First-principles data

r2SCAN meta-GGA predicts that Si solute atom at the [001] symmetric tilt Σ5 (310) grain boundary in face-centred cubic Al (most stable site, one solute atom per 1.01 nm²) has a r_min(Si–Al) measured from the solute of 2.53 Å, a net Bader charge of the Si solute of -2.08 e and a volume of the Voronoi polyhedron around the Si solute of 16.3 Å³.

r2SCAN meta-GGA gives Si-for-Ru substitution at the Σ7 (321)[-111] STGB of CsCl-type RuAl (most stable site, one solute atom per 1.00 nm²) a r_min(Si–Al) measured from the solute of 2.52 Å, a r_min(Si–Ru) measured from the solute of 2.53 Å, a net Bader charge of the Si solute of -0.92 e and a volume of the Voronoi polyhedron around the Si solute of 13.2 Å³.